DFT results

Sc4Ni2PtCu [No. 166] | r2SCAN meta-GGA | ħω_p (intraband, unscreened) 4.58 eV | smallest principal Drude plasma energy ħω_p 4.49 eV | energy of the lowest-lying plasmon 13.11 eV | plasmonic quality factor −ε1/ε2 at 633 nm 0.32 | fraction of incident sunlight absorbed by an opaque specimen 40 % | T_lum (film thickness 10 nm) 47 %
KVP2S7 [C2] | r2SCAN meta-GGA | spacing between the uppermost valence band and the next one of like spin 0.11 eV
EuAl3CmO7 [No. 35] | r2SCAN meta-GGA | calculated electronic band gap 0.00 eV
La2Ni3Cu [No. 69] | r2SCAN meta-GGA | average Bader volume per La atom 21.9 Å3 | average Bader volume per Ni atom 18.3 Å3 | average Bader volume per Cu atom 18.0 Å3